DFT results

formula, case, theory, remark, "Mo 3d5/2 binding energy (referenced to the Fermi level, calibrated to one measured line) [eV]", Mo 3d5/2 binding energy shift relative to the substrate peak [eV], initial-state contribution to the Mo 3d5/2 core-level shift relative to the substrate peak [eV], core-hole screening contribution to the Mo 3d5/2 BE shift relative to the substrate signal [eV]
uncovered (110) face of molybdenum, "surface Mo atom (bonded to H and 10 Mo, and to Si of the adsorbate; level with the adsorbate-free surface's top heavy atom; one of 2 alike) beside reacted SiH2 (split into SiH (on Mo) and H (on Mo)), coverage 0.89 per nm²", r2SCAN ΔSCF on r2SCAN+rVV10 geometries, "its lab check passed, but had no case like this; other products may be lower", 227.73, -0.17, -0.13, -0.04